Simulation summary

According to r2SCAN, Fe4RuIr3 in I4/mmm has a D(E_F) with spin-orbit interaction of 0.33 per eV per atom and a cohesive energy including spin-orbit coupling of 5.61 eV atom⁻¹.

According to r2SCAN, Ti3Bi in Cmcm has a D(E_F) with spin-orbit interaction of 0.69 per eV per atom.

According to r2SCAN, Ba3Tm2ReO9 in P-3m1 (remark: 4f levels left out) has a D(E_F) with spin-orbit interaction of 0.14 per eV per atom.

At the r2SCAN level, La2RhPt6B in R-3m shows a D(E_F) with spin-orbit interaction of 0.62 per eV per atom and a cohesive energy including spin-orbit coupling of 5.80 eV atom⁻¹.

At the r²SCAN+rVV10 level, La4BiSe3 in Pmmm shows a D(E_F) with spin-orbit interaction of 0.57 per eV per atom.

At the r2SCAN level, Ca4AuZn in P4/mmm shows a D(E_F) with spin-orbit interaction of 0.70 per eV per atom.

According to r2SCAN, Zr4Ni3Pt in Pmm2 has a D(E_F) with spin-orbit interaction of 0.48 per eV per atom and a cohesive energy including spin-orbit coupling of 5.78 eV atom⁻¹.

At the r2SCAN level, Ba2Au3Sn4Bi in P-4m2 shows a D(E_F) with spin-orbit interaction of 0.36 per eV per atom.

At the r2SCAN level, HfCu2Si2 in I4/mmm shows a D(E_F) with spin-orbit interaction of 0.20 per eV per atom and a cohesive energy including spin-orbit coupling of 5.01 eV atom⁻¹.

At the r2SCAN level, Ca2MgRh2Sn3 in Cm shows a D(E_F) with spin-orbit interaction of 0.42 per eV per atom.

According to r2SCAN, Ca8IrPd2 in Cm has a D(E_F) with spin-orbit interaction of 0.54 per eV per atom.

At the r2SCAN level, WFe5Ir6 in Immm shows a D(E_F) with spin-orbit interaction of 0.61 per eV per atom and a cohesive energy including spin-orbit coupling of 5.92 eV atom⁻¹.

At the r2SCAN level, ScZrPdPt in F-43m shows a D(E_F) with spin-orbit interaction of 0.84 per eV per atom.

According to r2SCAN, LiBaPb2 in P2_1/m has a D(E_F) with spin-orbit interaction of 0.39 per eV per atom.

At the r2SCAN level, Mn5Pd4Pt in Pmmm shows a D(E_F) with spin-orbit interaction of 0.11 per eV per atom.

According to r2SCAN, BaAu10Bi in Pmmm has a D(E_F) with spin-orbit interaction of 0.42 per eV per atom.

At the r2SCAN level, Ti4SiBi2 in I4/mcm shows a D(E_F) with spin-orbit interaction of 0.91 per eV per atom.

According to r2SCAN, Dy3Ir3Ga8 in Immm has a D(E_F) with spin-orbit interaction of 0.43 per eV per atom.

At the r²SCAN+rVV10 level, ordered BaRhSn0.5Si0.5 in P4mm shows a D(E_F) with spin-orbit interaction of 0.39 per eV per atom.

According to r2SCAN, MnAuGa in Immm has a D(E_F) with spin-orbit interaction of 0.25 per eV per atom.

According to r2SCAN, MgIr4Ga3 in R-3m has a D(E_F) with spin-orbit interaction of 0.15 per eV per atom.

According to r2SCAN, Ir3CuGa4 in I4/mmm has a D(E_F) with spin-orbit interaction of 0.21 per eV per atom.

According to r2SCAN, W4Fe2C in Fd-3m has a D(E_F) with spin-orbit interaction of 0.58 per eV per atom and a cohesive energy including spin-orbit coupling of 6.68 eV atom⁻¹.

According to r2SCAN, MgRh2Bi in Fm-3m has a D(E_F) with spin-orbit interaction of 0.42 per eV per atom.

At the r2SCAN level, MnPd2Au5 in Pbam shows a D(E_F) with spin-orbit interaction of 0.27 per eV per atom.

At the r²SCAN+rVV10 level, B2 UBi shows a D(E_F) with spin-orbit interaction of 0.45 per eV per atom.

According to r2SCAN, La2TiZnSb2O2 in P-4m2 has a D(E_F) with spin-orbit interaction of 0.42 per eV per atom.

According to r2SCAN, CuHfSn2S5 in Cmc2_1 has a D(E_F) with spin-orbit interaction of 0.41 per eV per atom.

According to r2SCAN, Ba2Ir4Sn3Sb in P-4m2 has a D(E_F) with spin-orbit interaction of 0.51 per eV per atom.

At the r2SCAN level, Hf2ZrIr9 in P4/mmm shows a D(E_F) with spin-orbit interaction of 0.69 per eV per atom and a cohesive energy including spin-orbit coupling of 7.09 eV atom⁻¹.

At the r²SCAN+U level, Na2BiNi2O6 in C2/m shows a D(E_F) with spin-orbit interaction of 0.22 per eV per atom.

At the r²SCAN+rVV10 level, La4SnTeSe2 in Imma shows a D(E_F) with spin-orbit interaction of 0.40 per eV per atom.